First-principles data

formula; space group; functional; result
AuLa2Te; Cmcm; r²SCAN+rVV10; "nearest-neighbour Au–Au distance 3.15 Å; minimum La–Au interatomic distance 3.21 Å; minimum La–Te interatomic distance 3.22 Å"
AcBr8Na5; I-4; r²SCAN+rVV10; "minimum Na–Br interatomic distance 2.89 Å; minimum Ac–Br interatomic distance 3.05 Å"
O6SbYZr; P-31c; r2SCAN meta-GGA; "hull distance 84 meV per atom; cohesive energy Ec 6.18 eV/atom; ρ_calc 5.52 g/cm³; ΔEf with SOC -2.912 eV/atom"
CrPd5Te; P4/mmm; r2SCAN meta-GGA; bulk modulus B 142 GPa
CsF8Sn2V; P-1; r²SCAN+U; "per-atom electron population of the occupied Cs(5p) states 6.0; VBM-referenced center of mass of the occupied Cs 5p partial DOS -7.31 eV; per-atom electron population of the occupied Sn(5s) states 1.7; VBM-referenced center of mass of the occupied Sn 5s partial DOS -3.64 eV; per-atom electron population of the occupied Sn(5p) states 0.9; VBM-referenced center of mass of the occupied Sn 5p partial DOS -4.01 eV"
CsLi(NH2)2; P6222; r2SCAN meta-GGA; energy separation ΔE to the next valence band 0.01 eV
Nb6PtSn; Pm-3; r2SCAN meta-GGA; "imaginary part of the dielectric constant due to interband transitions at 3 eV 18; imaginary part of the dielectric constant due to interband transitions at 5 eV 9.3"
Sr2Zn5Ga; Cmcm; r2SCAN meta-GGA; "unscreened Drude plasma energy 3.56 eV; smallest eigenvalue of the unscreened plasma frequency tensor 2.82 eV; first (lowest) plasmon energy 11.31 eV; −ε′/ε″ (633 nm) 0.55; solar energy absorption of an opaque layer 32 %; daylight transmission at 10 nm thickness 29 %"
MnNiGa2; P4/mmm; r2SCAN meta-GGA; "principal component of the electric field gradient at the manganese site 5.05 ×10²¹ V/m²; EFG asymmetry parameter η at the Mn site 0.00; Mn quadrupolar coupling constant CQ (absolute value) 40.3 MHz; frequency of the uppermost Mn NQR line 12.1 MHz; principal component of the electric field gradient at the nickel site 1.71 ×10²¹ V/m²; EFG asymmetry parameter η at the Ni site 0.00"
Ag2Br6Ir; P-31m; r²SCAN+rVV10; volume 26.7 Å^3/atom
O8SnV3; Cm; r²SCAN+U; "G-modulus 58.8 GPa; Young modulus 158 GPa; ν 0.34; ρ_calc 4.54 g/cm³; bulk modulus B 164 GPa; universal elastic anisotropy (AU) 0.96"
BrC2LaO6; C2/c; r2SCAN meta-GGA; "mean atoms-in-molecules (AIM) charge on La 2.35 e; mean atoms-in-molecules (AIM) charge on C 2.39 e; mean atoms-in-molecules (AIM) charge on Br 0.37 e; mean atoms-in-molecules (AIM) charge on O -1.25 e"
BrF8H2Rb; C2/m; r²SCAN shifted to the HSE06 gap; "photon energy at which the direct absorption coefficient reaches 1 μm⁻¹ 5.10 eV; theoretical absorption onset relative to the band gap 0.04 eV; photon energy at which the direct absorption coefficient reaches 10 μm⁻¹ 5.10 eV; direct contribution to the absorption coefficient at 589 nm 0.00 per μm; η_max of an ideal 0.5 μm thick solar cell (direct transitions only) 0.0 %"
AlCoO6Pa; P312; r²SCAN+U; "effective mass of holes in the a–b plane 5.9 mₑ; hole effective mass along c 2.5 mₑ"
AlCu2GaO4; P-3m1; r²SCAN shifted to the HSE06 gap; "photon energy at which the direct absorption coefficient reaches 1 μm⁻¹ 4.01 eV; theoretical absorption onset relative to the band gap 1.12 eV; photon energy at which the direct absorption coefficient reaches 10 μm⁻¹ 4.13 eV; direct contribution to the absorption coefficient at 589 nm 0.00 per μm; η_max of an ideal 0.5 μm thick solar cell (direct transitions only) 0.0 %"
Ca2GeOSr; P4/mmm; r2SCAN meta-GGA; "R(450 nm) 36 %; R(550 nm) 34 %; R(633 nm) 35 %; R(650 nm) 35 %"